Simulation summary

crystal & symmetry & system & functional & remark & result \\
\hline
TiSnNbSe$_6$ & No. 8 & - & rev-vdW-DF2 & - & DOS within ~0.2 eV of E$_F$ 0.341 states/eV per atom \\
AlAsO$_4$ & No. 154 & with the lattice vectors of AlPO$_4$ & DFT (PBEsol) & without LO-TO splitting & highest phonon wavenumber at q = 0 (without LO–TO splitting) 993 1/cm \\
BaZrNi$_{10}$ & No. 191 & +2% equibiaxial strain in (0001) & AM05 & - & DOS within ~0.4 eV of E$_F$ 1.252 states/eV per atom; spin polarization near the Fermi level -34.51 %; highest spin magnetic moment among all atomic sites 0.387 μB \\
MnPtIn & No. 194 & - & PET-OMat-S (machine-learned potential) & - & lowest zone-centre optic mode frequency (negative when imaginary) 34.67 1/cm \\